formula; symmetry; case; method; remark; result
4H-carborundum; -; defect pair of a Mg atom occupying a Si lattice site and a Mg atom occupying a Si lattice site, hexagonal and quasi-cubic Si sites, net spin 2 μB at charge 0 and 3 μB at charge -1, metastable configuration at charge 0; DFT-r2SCAN; "may be a broken-symmetry spin state; the spin is unsure; such values missed their lab check"; emission linewidth at 0 K for electron capture by the 0 charge state 0.28 eV
monoclinic hafnium(IV) oxide; P21/c; defect pair of an O-site vacancy and an Al atom occupying a Hf lattice site, on O bonded to 3 Hf at 2.08 Å on average, magnetization 1 μB per cell at charge 0 and 0 μB per cell at charge -1, not the lowest-energy form at charge -1; DFT-HSE06; "the host also self-traps holes; such values missed their lab check"; photoluminescence linewidth at 0 K for recombination of a valence-band hole with the defect in charge state -1 0.51 eV
alpha-Al2O3; R-3c; Cl on O's site, net spin 1 μB at charge 0 and 0 μB at charge -1; DD-r2SCAN; "one charge is never the lowest (negative U); such values missed their lab check"; photoluminescence linewidth at 0 K for recombination of a valence-band hole with the defect in charge state -1 0.86 eV
c-elemental silicon; -; defect pair of a Cr interstitial and Au on a lattice site, total magnetic moment 2 μB for q = +1 and 3 μB for q = 0; HISS; "may be a broken-symmetry spin state; such values missed their lab check"; "emission linewidth at 0 K for electron capture by the +1 charge state 0.12 eV; photoluminescence linewidth at 0 K for recombination of a valence-band hole with the defect in charge state 0 0.12 eV"